Simulation summary

## Ga5Sb3N6As2 (P3m1, No. 156), constrained to the Ga5Al3N6As2 lattice
DFT (PBEsol) results
remark: without LO-TO splitting
maximum zone-center phonon frequency (no LO-TO splitting): 802 1/cm

## BAl3P3As (Pm, No. 6)
MACE-MPA-0 (machine-learned potential) results
lowest zone-centre optic mode frequency (negative when imaginary): 81.78 1/cm

## Zn5S3Te2 (I-4m2, No. 119)
DFT (PBEsol) results
Voigt–Reuss–Hill shear modulus: 28.87 GPa
E_VRH: 75.46 GPa
single-crystal elastic constant C11: 114.4 GPa
single-crystal elastic constant C12: 31.56 GPa
single-crystal elastic constant C13: 52.45 GPa

## SrCa3S4 (Cmmm)
DFT (PBEsol) results
speed of sound (shear waves, polycrystal): 3.647 km/s
θ_D^el: 420.3 K

## TaRhNiMn (I-4m2, No. 119)
DFT (PBEsol) results
remark: not the ground state
near-Fermi-level density of states (DOS, window half-width ≈ 0.2 eV): 0.956 states/eV per atom
average Fermi velocity: 2.934 10⁵ m/s
spin polarization P close to the Fermi level: -0.75 %
Voigt–Reuss–Hill shear modulus: 85.94 GPa
E_VRH: 226.8 GPa
single-crystal elastic constant C11: 244.2 GPa

## Y2Pt3PdGa2 (P3m1, No. 156)
TM results
remark: doubtful: it includes the strain energy of another functional's geometry
ΔE_f: -0.97 eV atom⁻¹

## In2Ga2AlP5 (I-4m2, No. 119)
hybrid DFT (HSE06) results
calculated E_g (direct): 2.210 eV
directional harmonic mean hole mass ⟨1/m_h*⟩⁻¹: 0.249 m_e

## HfTi5Fe4Ni2 (I4/mmm, No. 139)
DFT-LDA results
near-Fermi-level density of states (DOS, window half-width ≈ 0.4 eV): 0.990 states/eV per atom

## CuCdGaS3 (Cm, No. 8), +3% equibiaxial strain in (001)
PET-OMAD-S (machine-learned potential) results
E(ε) − E(0): 9.747 meV per atom
average in-plane stress (tensile positive): 2.536 GPa

## Al6SbAs5 (Cm, No. 8)
optB86b-vdW results
remark: doubtful: it includes the strain energy of another functional's geometry
ΔE_f: -0.18 eV atom⁻¹

## Ga6N5As (P31m, No. 157)
DFT (r2SCAN) results
directional harmonic mean hole mass ⟨1/m_h*⟩⁻¹: 0.394 m_e

## Ag2HgBr2I2 (P1, No. 1)
HSE03+SOC results
calculated VBM–CBM gap: 1.99 eV

## ZrNbCN (P2_1/m, No. 11)
DFT (PBEsol) results
lowest zone-centre optic mode frequency (negative when imaginary): 149.9 1/cm
electron-phonon coupling strength λ: 0.617
300 K electron mean free path: 5.036 nm

## Sr2BiF2 (I4/mmm, No. 139)
hybrid DFT (HSE06) results
calculated VBM–CBM gap: 0.00 eV

## Ni2Si3 (P6_3/mmc, No. 194)
DFT-LDA results
ΔE_f: -0.50 eV atom⁻¹

## PtGaGe (F-43m)
PET-OMAD-S (machine-learned potential) results
compression modulus: 118 GPa